Computed values

When the reaction O-H* + RuCp2 → O-Ru(C5H5)* + CpH (RuCp2 = bis(cyclopentadienyl)ruthenium) at a full inhibitor layer of butylphosphonic acid (bound by BuPO3H2 + OH* → PC4H10O3* + H2O; 3.4 per nm²), less one molecule per cell, on a-SiO2 with a surface OH coverage of 4.1 per nm² (1.45 nm² cell, gas at 10 Pa) is calculated with transition-state theory on r²SCAN+rVV10 (remark: not checked against measurements; an unconfirmed saddle; one patch of a glass that a learned potential made; the slab has a lower form; with estimated vibrations), the log10 of the pre-exponential factor for the reaction from the adsorbed state in s⁻¹ at 250 °C is 11.6 and the log10(k/s⁻¹) from the adsorbed state at 250 °C is -10.2.